Calculated properties

| Compound | Space group | Case | Method | Remark | Result |
|---|---|---|---|---|---|
| glassy TiSi₂O₆ | - | one Xe atom, at one cell's bottleneck, in a ring of 2 Ti, 5 Si and 7 O atoms, centred 1.53 Å from the nearest atom of the undisturbed glass, closest contact Xe to Ti 2.74 Å | PBE0-D3(BJ) on r2SCAN+rVV10 geometries | not checked against measurements; a learned potential made the glass; bonds of the glass change | activation energy of permeability (peak of the lowest-barrier path across the glass, gas-phase reference) 2.67 eV; migration barrier from the lowest-energy site to the highest saddle point on the most favorable path through the glass 2.91 eV |
| bond scission in adsorbed CH₃NCHC(CH₂)OH yielding CH₃NCHC(CH₂)O* + H* on the Ni/Si termination of NiSi(010) (Miller indices for b < a < c) | - | - | r2SCAN+rVV10//rev-vdW-DF2 | the same calculation in rev-vdW-DF2 missed its lab check | forward barrier E_a,fwd, referenced to the adsorbed reactant 0.32 eV; transition-state level on the energy profile, with the gas-phase reactant as zero -2.91 eV |
| p(2×2)-reconstructed clean Si(100) with buckled dimers | - | one impact of a neutral 50 eV Ar atom, incident along the normal, on a line that passes 1.31 Å from Si 0.7 Å below the top and 0.90 Å from Si 1.4 Å below the top, slab at 0 K | r2SCAN molecular dynamics | the slab is thin for this impact; one trajectory, not a mean | kinetic energy of the retained atoms at the end of the 377 fs run 9.43 eV; potential energy change at the end of the simulation (377 fs) 24.94 eV; E_diss (damping into the surrounding solid, end of the 377 fs run) 13.47 eV |
| Mo(110) slab with a p(2×1) array of O adatoms in threefold-coordinated hollows (½ monolayer) | - | C atom (in C13H17HfO; bonded to H, 2 C and Hf; one of 8 alike) of reacted Hf(MeCp)2Me(OMe) (split into C13H17HfO (on Mo and O) and CH3 (on Mo)), coverage 0.55 per nm² | PBEsol ΔSCF on r2SCAN+rVV10 geometries | not checked against measurements; other products may be lower | core-level C 1s binding-energy shift (relative to C bonded to H, 2 C and Hf in gaseous Hf(MeCp)2Me(OMe), a mean over 8 such atoms, after adding the adsorbate-free surface's work function) -0.17 eV |
| zinc-blende GaP | - | point defect Sn(P), net spin 1 μB at charge 0 and 0 μB at charge -1 | HISS | such values missed their lab check | vertical emission energy for radiative capture of an electron by the defect in charge state 0 1.54 eV; vertical optical transition energy for electron ionization at q = -1 2.12 eV; E_em for hole capture at q = -1 (vertical, if radiative) 0.42 eV; vertical optical transition energy for hole ionization at q = 0 1.00 eV |
| otherwise clean InAs(001) with the β2(2×4) reconstruction | - | reaction Cl* + H* → HCl(g) (recombinative desorption) at a threefold atom at the trench's edge and the dimer atom that it bears (In-Cl and As-H), 2.96 nm² cell | transition-state theory on HSE06-D3(BJ)//r2SCAN+rVV10 | r2SCAN+rVV10 missed its lab check on barriers; the products lie above the transition state | lg(k/s⁻¹) at 400 °C 4.8; lg(k/s⁻¹) at 550 °C 6.3; lg(k/s⁻¹) at 700 °C 7.3 |
| a-GaZnO (Ga:Zn = 1:1) | - | Ga atom (neighbours O at 1.81, 1.88, 1.90 and 2.25 Å; H at 1.66 Å; nearest metal Zn at 2.75 Å; 1.66 Å from the defect) at an O vacancy holding one H (charge -1; as H on metal; the missing O was bonded to 2 Ga and 1 Zn; nearest metals Zn at 1.7 Å, Ga at 1.9 Å, Zn at 2.5 Å, Zn at 3.0 Å and Ga at 3.1 Å) | HSE06 ΔSCF on r2SCAN geometries | not checked against measurements; a learned potential made the glass; metals trap two of the electrons; includes a lasting rearrangement of the glass; without the cell's charged background, about 0.2 eV higher per unit of positive charge | Ga 2p chemical shift in binding energy, referenced to the average of all Ga sites in the defect-free film -0.13 eV |
| formation of [Ce(NCS)(H₂O)₇]²⁺ from [Ce(H₂O)₈]³⁺ and NCS⁻ in aqueous solution with release of H₂O | - | ligand, in any protonation state: thiocyanate | ωB97M-V/SMD//B3LYP-D4 with 12 explicit outer waters | this method missed its lab check; the method's mean absolute error on like measurements is 2.5 log units | log K for binding at 25 °C 1.4; standard reaction free energy ΔG° at 25 °C -8.2 kJ mol⁻¹ |
| Mo₂C | Pbcn | point defect Sᵢ, another low site, S takes a site of C and pushes that atom out, S next to 6 Mo, host C displaced off the lattice sites, 0.06 Å from the nearest ideal C site | r²SCAN | - | S LVM energy (lowest of 3 modes, fixed host) 45 meV; ħω_2 of S in the frozen host (ω_1 ≤ ω_2 ≤ ω_3) 54 meV; energy of the highest of the three local vibrational modes of S in a frozen host lattice 55 meV |
| ordered Hf₀.₅Zr₀.₅O₂ | Pc | La(Hf)-F(O) complex, polar orthorhombic phase, Hf and Zr in alternate (001) planes, charge 0, on the O site with 2 Hf at 2.04 to 2.13 Å and 1 Zr at 2.17 Å | r²SCAN | such values missed their lab check | O 1s XPS binding energy shift from the pristine host (initial-state approximation, one atom 2.2 Å away from the defect center) -0.21 eV; O 1s XPS binding energy shift from the pristine host (initial-state approximation, one atom 2.3 Å away from the defect center) -0.27 eV; O 1s XPS binding energy shift from the pristine host (initial-state approximation, one atom 2.5 Å away from the defect center) -0.19 eV; O 1s XPS binding energy shift from the pristine host (initial-state approximation, one atom 2.7 Å away from the defect center) -0.21 eV; O 1s XPS binding energy shift from the pristine host (initial-state approximation, one atom 2.9 Å away from the defect center) 0.03 eV; O 1s XPS binding energy shift from the pristine host (initial-state approximation, one atom 3.2 Å away from the defect center) 0.00 eV |
| wurtzite AlN | P63mc | Hf on Al's site next to interstitial N, charge +1, C1 but nearly Cs symmetry | PBEsol at r2SCAN's lattice | the structure changed as it relaxed | length of the defect's N-N bond 1.363 Å |
| one Zn atom on substrate-free monolayer 1H-MoTe₂ with an isolated O_Te point defect in the top Te sublayer | - | - | HSE06+rVV10 on r2SCAN+rVV10 geometries | not checked against measurements; assumes that the spin changes freely | top-to-bottom penetration barrier (E_b) from the as-landed adsorbed state 2.13 eV; through-layer migration barrier for an atom landing on the lower face, relative to its landing site 1.80 eV |
| reaction Cu(hfac)(cod)* → Cu(CF3C(O)CC(CF3)O)(cod)* + H* on Al-terminated θ-CuAl2(001) precovered with 3.8 C2H5 per nm² | - | 1.83 nm² cell, cod: 1,5-cyclooctadiene, hfac: hexafluoroacetylacetonate | r2SCAN+rVV10//rev-vdW-DF2 | the same calculation in rev-vdW-DF2 missed its lab check on clean surfaces' barriers; the layer rearranges into a higher form than its reference, and a lower one may exist; an adsorbed state may be short-lived; it may split as it lands; the surface itself rearranges | forward barrier E_a,fwd, referenced to the adsorbed reactant 2.43 eV |
| 2H-MoS₂ | P6₃/mmc | W(Mo)-N(S) complex, 2H polytype, at the measured lattice, charge -1 | r²SCAN | - | mean Bader charge on 2 Mo atoms at 2.4 Å from the defect centre 1.39 e; Q_S (Bader, single atom at r = 2.4 Å from the defect centre) -0.64 e; mean Bader charge on 2 S atoms at 2.6 Å from the defect centre -0.67 e; mean Bader charge on 2 S atoms at 3.2 Å from the defect centre -0.67 e; mean Bader charge on 2 Mo atoms at 3.3 Å from the defect centre 1.25 e; mean Bader charge on 2 S atoms at 3.4 Å from the defect centre -0.65 e |
| rhombohedral LaAlO3 | R-3c | interstitial C | G0W0@r2SCAN + r2SCAN relaxation energies | r2SCAN misplaces the host's 4f levels; a lower state may be missing; the host's gap may be too narrow; not converged with the cell's size; not checked against measurements | (1-/2-) charge transition level above the VBM 4.29 eV |
| MFM capacitor at V = 0 (film: Pca21 Hf₀.₅Zr₀.₅O₂ (001), both electrodes: W (110)) | - | 8 cation planes thick, ordered alloy, bcc W strained to fit the film, abrupt single-domain model, polarization counted from cubic fluorite, with 1/2 O removed and 1/2 F added for each outermost cation at its top interface | TASK on r2SCAN+rVV10 geometries | not checked against measurements; such voltages were far off in lab checks, mostly with the wrong sign | internal bias voltage at zero displacement field (top minus bottom electron barrier height) -0.15 V |
| Nb_Mg-doped MgZnO₂ (Pmc21) at 12.5% site fraction, 2.6×10²¹ Nb/cm³ | - | ordered alloy, periodic array of neutral dopants, at the undoped r2SCAN lattice, no spin-orbit coupling | r²SCAN | not checked against measurements; one dopant per cell can't show mixed charge states | number of free electrons per dopant atom 1 |
| Pd(111) at a terrace loading of 3.8 Cl/nm² | - | etch step *PdCl + *Cl → PdCl2(g) (the Pd is an adatom, and takes Cl from the terrace), 1.05 nm² cell | RPBE//r2SCAN+rVV10 | not checked against measurements; its electronic state is in doubt; the saddle may be that of another motion | activation energy E_a 0.01 eV; reverse activation energy from the adsorbed products 0.42 eV |
| monoclinic P21/c HfO₂ with 6.25% cation-site Ca doping and 3.12% of O sites vacant for charge compensation | - | clamped to the polar phase's (111) plane at +2% biaxial strain, in its own lowest orientation, one quasi-random Hf30Ca2O62 cell | r²SCAN | not checked against measurements | energy relative to the polar orthorhombic Pca2_1 film -1.2 meV per formula unit |
| a shorted capacitor of wurtzite Al0.67Sc0.33N (0001) between Ru(0001) electrodes | - | 8 cation planes thick, ordered alloy with zigzag chains of the rarer cation, hcp Ru strained to fit the film, abrupt single-domain model, with 1 N added for each outermost cation at its top interface, polarized away from the top interface, at the interface that the polarization points away from | r2SCAN+rVV10 | not checked against measurements | areal density of N-N bonds 4.8 per nm²; shortest length of N-N bonds 1.24 Å; mean length of N-N bonds 1.34 Å |
| Ga on Si's site near the interface of Si3N4 on the polar faces of Al0.25Ga0.75N | - | 2.8 Å into the amorphous Si3N4 from interface 2, the N face, (000-1), of Al0.25Ga0.75N against Si3N4, at a site bonded to 4 N, Fermi level at the VBM of Al0.25Ga0.75N, against α-Ga and Si | HSE06 | one site in one model; a hybrid's energy for a metal is a doubtful reference; not checked against measurements | formation energy of the defect with charge q = -2 7.40 eV |
| α-GaN | - | Sn(Ga)-Mn(Ga) complex, charge +1, spin 2, about C1 symmetry, nucleus: Sn with 4 N at 2.02 to 2.05 Å, part of the defect, 3.27 Å from the atom with the most spin | PBEsol on HSE06 geometries | - | Voronoi spin population of the atom 0.013 electrons |
| MeOH adsorbed on α-quartz SiO2(10-10) with 7.6 vicinal silanols per nm² | - | coverage 0.76 per nm², intact | r2SCAN+rVV10 | - | E_def(surface) 0.25 eV; distortion energy of the adsorbate, E_dist,ads 0.02 eV; adsorbate-surface interaction energy relative to the deformed fragments -1.02 eV; non-local van der Waals contribution to the adsorption energy -0.15 eV; zero-point energy change upon adsorption (ΔZPE) 0.07 eV; largest harmonic wavenumber of the adsorbed species 3489 cm⁻¹ |
| Ge(100)-(2×1), with one H on each dimer atom | - | recoil ejection of GeH from the surface, kick along the outward normal to the group GeH as a whole, which has 3 Ge-Ge bonds to the surface and whose Ge lies 1.45 Å below the highest atom, 1.28 nm² cell at 0 K, one trajectory after a recoil of 8.04 eV | r2SCAN molecular dynamics | - | largest slab-atom displacement at the moment the ejected GeH comes clear 1.60 Å |
| nonpolar o-phase (Pbcn) HfO₂ (100) film with 6 layers of metal ions and vacuum on both sides | - | indexed on a 4.9 × 5.7 × 5.2 Å cell, at -3% biaxial strain, bare | r2SCAN+rVV10 | not checked against measurements; it may have no barrier to the lower form; only metastable | average bond length in cation layer 1 from the surface with the higher vacuum level 2.052 Å; average bond length in cation layer 2 from the surface with the higher vacuum level 2.124 Å; average bond length in cation layer 3 from the surface with the higher vacuum level 2.084 Å; average bond length in cation layer 4 from the surface with the higher vacuum level 2.085 Å; average bond length in cation layer 5 from the surface with the higher vacuum level 2.137 Å; average bond length in cation layer 6 from the surface with the higher vacuum level 2.066 Å |
| the transition state of the gas-phase ligand exchange Ir(CH2CHCH2)(CO)3 + Zn(C2H5)2 → Ir(C2H5)(CO)3 + Zn(CH2CHCH2)(C2H5) | - | singlet path | ωB97X-D3(BJ) | - | imag. freq. (abs. value) 93 cm⁻¹; length of the additional Ir-Zn bond between the two reactants 2.69 Å; MBO of the extra Ir–Zn bond between the two reactants 0.15; Hirshfeld partial charge summed over the first reactant's atoms 0.09 e |
| diffusion of the pair of substitutional Ti and a vacancy on Ni sites along the Σ7 (321)[-111] symmetric tilt grain boundary in CsCl-type NiAl | - | - | RPBE | not checked against measurements | energy change on moving the defect from bulk NiAl to the boundary (negative if energetically favourable) -1.00 eV |
| Al₃Ni₂ | P-3m1 | free-standing (10-10) nanofilm (thickness 2.84 nm), 25 atomic layers, both faces Al-terminated | RPBE on rescaled r2SCAN geometries | not checked against measurements | E − E_bulk per atom (0 K, μ of excess atoms set to that of metallic Al) 0.083 eV/atom; surface energy per nominal area at 0 K (excess atoms referenced to Al metal) 1.35 J/m^2 |
| substitutional Mn on a Ti site at the C54 TiSi₂(001)/bcc Ta(110) coincidence interface | - | one solute atom per 1.18 nm², matched at 6:15 surface cells, rotated by 10.7°, Ta strained by 1.6% and 0.2%, with a the shortest axis and c the longest | r²SCAN | this method missed its lab check; an idealized interface, with no sites tried inside the Ta; the conductor would break within itself first | change in ideal work of separation per segregant atom, Rice-Wang thermodynamic model, segregant on the Ta fracture surface (negative if embrittling) 0.97 eV; work of separation with solute minus that without, per area (solute on the Ta side of the fracture) 0.13 J/m^2 |
| bare Rh(111) | - | band of the rock of CH3 bonded to C (mixed with the twist of CH2 bonded to C and two Rh; scissor of CH2 bonded to C and two Rh; the highest in wavenumber of 3 such; one mode per cell) at the reacting site before the step Et* + H* → C2H6 (earlier: C2H6 dissociates at a bond to H), 1.0 nm² cell | r2SCAN+rVV10 | not checked against measurements | surface-normal component of the infrared intensity per cell 0.6 km/mol |
| gaseous ScH(OiPr)2⁻ | - | doublet, anion of: hydridodiisopropoxoscandium | ωB97X-D3(BJ) | - | center–ligand internuclear distance R(Sc–H) 1.916 Å; center–ligand internuclear distance R(Sc–O) 1.918 Å; H–Sc–O angle 111 °; θ(O–Sc–O) 116 ° |
| surface dissociation step Al(CH₃)F* + * → Al(CH₃)* + F* on Al/Ru-terminated RuAl(110) | - | - | harmonic transition-state theory on optB88-vdW//rev-vdW-DF2 | the same calculation in rev-vdW-DF2 missed its lab check on barriers | base-10 logarithm of the forward reaction rate constant in s⁻¹ at 200 °C 9.1; base-10 logarithm of the forward reaction rate constant in s⁻¹ at 300 °C 10.0; base-10 logarithm of the forward reaction rate constant in s⁻¹ at 400 °C 10.6; 300 °C reverse rate constant per site at unit coverages, log10(k/s⁻¹) 13.1 |